We ran RPBE on r2SCAN geometries on Zn_Ru in a-Ru50Zr50 (mean over sites) (remark: not checked against measurements; a learned potential made the glass; sites were chosen for an easy hop of the host's atom) and found that its barrier to hop into a neighbouring Ru vacancy is 0.90 eV.
When substitutional Ge on the La site paired with substitutional Zr on the La site in hexagonal lanthanum sesquioxide in P-3m1 (charge -2) is calculated with r²SCAN, the Bader charge of O (one atom 4.0 Å from the defect's centre) is -1.42 e, the Bader charge of O (mean over 2 atoms 4.1 Å from the defect's centre) is -1.41 e, the Bader charge of O (one atom 4.3 Å from the defect's centre) is -1.39 e, the Bader charge of O (one atom 4.4 Å from the defect's centre) is -1.43 e, the Bader charge of La (one atom 4.4 Å from the defect's centre) is 2.07 e and the Bader charge of La (one atom 4.9 Å from the defect's centre) is 2.03 e.
We ran PBEsol on a 5-atom Bi cluster on bare TaC(100) (lowest form found, unreacted with the surface) (remark: the same calculation in r2SCAN+rVV10 missed its lab check) and found that its binding energy per atom against isolated adatoms (positive if bound) is -0.14 eV, its energy to detach one atom as an isolated adatom is 0.18 eV, its binding energy per atom against free atoms (positive if bound) is 3.09 eV and its energy to split into adsorbed clusters of 3 and 2 atoms is 0.33 eV.
We ran r2SCAN+rVV10 on the reaction C-C + HBr → C-Br + H-C of one molecule with one C-C bond in hydrogenated amorphous carbon (a-C:H) with 36% H (modelled as C96H54) (at one 1.57 Å bond picked as typical, with the attacked C bonded to 1 H and 3 C, and the leaving C to 4 C at angles of 98°, 104° and 121° to the bond, in the product) (remark: the glass is a bond-switching model; the product is barely a minimum) and found that its distance from the attacked C to the leaving C is 2.73 Å, its distance from the attacked C to the molecule's Br is 2.15 Å, its distance from the molecule's Br to the transferred H is 2.56 Å and its distance from the leaving C to the transferred H is 1.07 Å.
When oxygen interstitial in an amorphous HfO2 capacitor stack with Ru(0001) electrodes (3.0 Å from the electrode's outer plane at interface 1, 10.5×10¹³ per cm²) is calculated with LAK (remark: one site in one model; includes another atom's leaving its site; far spins add noise; only one void was searched; not checked against measurements), the formation energy at the electrode's Fermi level (against O2 molecules) is -1.72 eV.
When the reaction Hf-O + HBr → Hf-Br + H-O of one molecule with one Hf-O bond in non-crystalline HfSiO4 (at one 2.11 Å bond picked as typical, with the attacked Hf bonded to 6 O, and the leaving O to 1 Si and 2 Hf at angles of 92° and 135° to the bond) is calculated with r2SCAN+rVV10 (remark: not checked against measurements; a learned potential made the glass; the search is unsure in glasses with a metal), the energy of the molecule beside the bond before it reacts (relative to the free gas and the empty glass) is 1.47 eV.
When the recoil ejection of H from the surface of silicon (111) terminated by hydrogen on each top silicon atom, then given 1.7 more hydrogen atoms per nm² (kick along the outward normal to the H atom, which has 1 H-Si bond to the surface and is outermost, 1.15 nm² cell at 0 K) is calculated with r2SCAN+rVV10 on r2SCAN geometries (remark: the same calculation in r2SCAN missed its lab check on differences between elements' cohesive energies), the frozen-atom removal energy (to take neutral H far away with every atom frozen) is 3.46 eV.
When CO_S in free-standing monolayer 1T-SnS2 is calculated with HSE06 (remark: such sites, shapes and spins missed their lab check), the net spin moment (charge +2) is 0.0 μB, the net spin moment (charge +1) is 1 μB, the net spin moment (charge 0) is 0.0 μB, the net spin moment (charge -1) is 1 μB and the net spin moment (charge -2) is 0.0 μB.
When the reaction Ga(CH3)3(g) → Ga(CH3)2* + CH3* (dissociative adsorption; Ga(CH3)2 goes to the As atom and CH3 to the Ga atom) at two bonded surface atoms (bare Ga and bare As) on clean (2×2)-reconstructed GaAs(111)A surface (1.66 nm² cell) is calculated with RPBE//r2SCAN+rVV10 (remark: r2SCAN+rVV10 missed its lab check on barriers), the activation barrier (from the adsorbed state) is 0.29 eV, the transition-state energy (relative to the separated reactants) is 0.57 eV, the reverse barrier is 0.55 eV and the overall barrier (largest rise from any state to a later one) is 0.57 eV.
When the gas-phase ligand-transfer reaction leading from TaI5 + Al(N(CH3)2)3 to Ta(N(CH3)2)I4 + Al(N(CH3)2)2I is calculated with transition-state theory with Eckart tunneling on ωB97M-V//ωB97X-D3(BJ) (remark: not checked against measurements; in ωB97M-V at 300 °C it's limited by collisions, so only an upper bound; one step's saddle wasn't found in DFT; overstated, as the saddle lies below the reactants), the log10 of the rate constant in cm³ molecule⁻¹ s⁻¹ (100 °C, high-pressure limit) is -9.7, the log10 of the rate constant in cm³ molecule⁻¹ s⁻¹ (200 °C, high-pressure limit) is -9.7, the log10 of the rate constant in cm³ molecule⁻¹ s⁻¹ (300 °C, high-pressure limit) is -9.7 and the log10 of the rate constant in cm³ molecule⁻¹ s⁻¹ (400 °C, high-pressure limit) is -10.1.
When (CH3)2NNH2 on CH2CHCH2/Rh(111) at a precoverage of 3.0 CH2CHCH2/nm² (1.01 nm² cell) is calculated with rev-vdW-DF2, the net Bader charge on the adsorbate is 0.21 e, the work function change on adsorption is -0.82 eV and the highest harmonic wavenumber of the adsorbate is 3348 cm-1.
When interstitial S (S_i) diffusion in titanium (Ti) in P6_3/mmc (in the fastest direction, within the (001) plane) is calculated with r2SCAN+rVV10 + harmonic transition-state theory on rescaled r2SCAN geometries and vibrations (remark: not checked against measurements), the log10 of the diffusivity in m²/s (100 °C) is -21.6, the log10 of the diffusivity in m²/s (400 °C) is -14.6, the log10 of the diffusivity in m²/s (800 °C) is -11.3, the activation energy of diffusion (Arrhenius slope at 400 °C) is 1.17 eV and the log10 of the diffusion prefactor D0 in m²/s (400 °C) is -5.8.
We ran transition-state theory on r2SCAN+rVV10 with PBEsol's prefactor on a single Y atom adsorbed on Pd(100) (remark: this method missed its lab check on barriers; the slab's magnetism may be an artefact) and found that its rate per path of hopping in the easiest direction (25 °C) is 3.5 s⁻¹, its rate per path of hopping in the easiest direction (100 °C) is 820 s⁻¹, its rate per path of hopping in the easiest direction (250 °C) is 410000 s⁻¹ and its rate per path of hopping in the easiest direction (400 °C) is 1.3e+07 s⁻¹.
When the etch step (*Ge)GeH2Cl → *GeCl + GeH2(g) (GeH2 leaving) on hydrogen-terminated germanium (111) with one Ge-H bond per top-layer atom (1.25 nm² cell) is calculated with HSE06-D3(BJ)//r2SCAN+rVV10 with a CCSD(T) cluster correction (remark: r2SCAN+rVV10 missed its lab check on desorption), the reaction energy (to the separated products) is 2.23 eV.
We ran scalar-relativistic CCSD(T) on an isolated pair of neutral Kr and Rh atoms (lowest electronic state found, head-on collision, by centre-of-mass energy) (remark: not checked against measurements) and found that its distance of closest approach (at 3 eV) is 1.906 Å, its distance of closest approach (at 10 eV) is 1.659 Å, its distance of closest approach (at 30 eV) is 1.410 Å, its distance of closest approach (at 100 eV) is 1.136 Å, its distance of closest approach (at 300 eV) is 0.902 Å and its distance of closest approach (at 1000 eV) is 0.652 Å.
When substitutional Hf on the Al site paired with substitutional Ti on the Al site in aluminium nitride (AlN) (charge -1, spin 3/2, about C1 symmetry, nucleus: Ti with 4 N at 2.07 to 2.18 Å, part of the defect and with the most spin) is calculated with PBEsol on HSE06 geometries (remark: transition-metal guests' couplings missed their lab check; the ground state is unsure; much of the isotropic part may be the PAW potential's error; the orbital term is left out, and may be large), the isotropic ⁴⁷Ti hyperfine coupling a is 1.34 MHz.